Calculated properties

* Co2FeSi in Fm-3m, Cd substituting for Co, 1 in 16: GAM density of states N(E) averaged over approximately EF ± 0.4 eV 0.726 states/eV per atom, spin polarization P close to the Fermi level -58.14 %, net spin magnetization integrated over the cell 44.33 μ_B, largest local spin magnetic moment μ_spin 2.972 μ_B
* Ru9Ir5 in P3m1, Cu substituting for Ir (site 2 of 5), 20% Cu: r2SCAN+D3(BJ)+SOC density of states N(E) averaged over approximately EF ± 0.4 eV 0.821 states/eV per atom
* FeNi4Al3 in Cmmm: MS-PBEl (remark: not the ground state) density of states N(E) averaged over approximately EF ± 0.4 eV 0.612 states/eV per atom, spin polarization P close to the Fermi level -25.89 %, largest local spin magnetic moment μ_spin 2.686 μ_B
* NbWS3Se, free-standing 2D crystal: r2SCAN+SOC density of states N(E) averaged over approximately EF ± 0.4 eV 0.406 states/eV per atom
* Pt2Te3 in R-3m, antimony-for-platinum substitution (Sb_Pt) (next to 3 Pt and 3 Te), on 1 of 16 sublattice sites: r2SCAN density of states N(E) averaged over approximately EF ± 0.4 eV 0.357 states/eV per atom
* L12 PdCu3 in Pm-3m: r2SCAN-L density of states N(E) averaged over approximately EF ± 0.4 eV 0.368 states/eV per atom
* W2B (ditungsten boride) in I4/mcm, zinc-for-tungsten substitution (Zn_W), on 1 of 16 sublattice sites: r2SCAN density of states N(E) averaged over approximately EF ± 0.4 eV 0.454 states/eV per atom
* ScV4Al8 in I4/mmm: PBEsol (remark: doubtful: it relaxed to a cell whose proportions differ from the given one's by over 8%) density of states N(E) averaged over approximately EF ± 0.4 eV 0.712 states/eV per atom
* LaYRu2Si2 in P4mm: HSE06 density of states N(E) averaged over approximately EF ± 0.4 eV 0.480 states/eV per atom, GH 55.68 GPa, E_VRH 137.9 GPa, C11 222.6 GPa, C12 69.34 GPa, C13 52.87 GPa
* Ca6PdSb2 in P-62m: r2SCAN density of states N(E) averaged over approximately EF ± 0.4 eV 0.536 states/eV per atom
* RhPt4Cu7 in P-3m1: WC density of states N(E) averaged over approximately EF ± 0.4 eV 0.572 states/eV per atom
* BaBi4O6Cl2 in I4/mmm, neutral oxygen vacancy (V_O) (next to 2 Bi), supercell size: 26 atoms: vdW-DF2 density of states N(E) averaged over approximately EF ± 0.4 eV 0.099 states/eV per atom
* HfTa3Nb2N6 in P3m1, neutral Nb vacancy (site 2 of 2), 48-atom cell: r2SCAN+SOC density of states N(E) averaged over approximately EF ± 0.4 eV 0.265 states/eV per atom
* W5Mo3 in R32, neutral molybdenum vacancy (V_Mo), supercell size: 32 atoms: r2SCAN density of states N(E) averaged over approximately EF ± 0.4 eV 0.527 states/eV per atom
* Ti5Ir3 in P4/mmm, molybdenum-for-titanium substitution (Mo_Ti) (site 3 of 3), on 1 of 20 sublattice sites: revTPSS density of states N(E) averaged over approximately EF ± 0.4 eV 0.814 states/eV per atom
* Y2MnIr4Si3 in P-4m2: BEEF-vdW (remark: not the ground state) density of states N(E) averaged over approximately EF ± 0.4 eV 0.587 states/eV per atom, spin polarization P close to the Fermi level -10.94 %, largest local spin magnetic moment μ_spin 3.097 μ_B
* Sc6HfZrO12 in Pm: TASK density of states N(E) averaged over approximately EF ± 0.4 eV 0.092 states/eV per atom
* FeCoNiGa in I-4m2: SCAN+rVV10 density of states N(E) averaged over approximately EF ± 0.4 eV 0.491 states/eV per atom, spin polarization P close to the Fermi level -23.21 %, largest local spin magnetic moment μ_spin 2.936 μ_B
* MgPt2Al in I4/mmm, neutral Pt vacancy, 32-atom cell: PBEsol density of states N(E) averaged over approximately EF ± 0.4 eV 0.300 states/eV per atom
* Fe (iron) in Fm-3m, lithium at a substitutional site (Li_Fe), on 1 of 27 sublattice sites: PBEsol+SOC (remark: doubtful) density of states N(E) averaged over approximately EF ± 0.4 eV 1.409 states/eV per atom, largest local spin magnetic moment μ_spin 1.247 μ_B, maximum absolute m_orb over all atomic sites 0.035 μ_B
* Ti4Co3 in R-3, neutral Ti vacancy (next to 8 Ti), 28-atom cell: r2SCAN density of states N(E) averaged over approximately EF ± 0.4 eV 0.742 states/eV per atom, spin polarization P close to the Fermi level 40.72 %, net spin magnetization integrated over the cell 10.42 μ_B, largest local spin magnetic moment μ_spin 1.374 μ_B
* delta-Al3Ni2 in P-3m1: rev-vdW-DF2 density of states N(E) averaged over approximately EF ± 0.4 eV 0.289 states/eV per atom
* Co4Ga3Sn in R-3m, antimony-for-tin substitution (Sb_Sn), on 1 of 4 sublattice sites: r2SCAN+rVV10 density of states N(E) averaged over approximately EF ± 0.4 eV 0.383 states/eV per atom, spin polarization P close to the Fermi level 14.87 %, largest local spin magnetic moment μ_spin 0.809 μ_B
* Sc6Ru5Fe in C2/m: PBEsol density of states N(E) averaged over approximately EF ± 0.4 eV 0.943 states/eV per atom, spin polarization P close to the Fermi level -31.03 %, largest local spin magnetic moment μ_spin 1.907 μ_B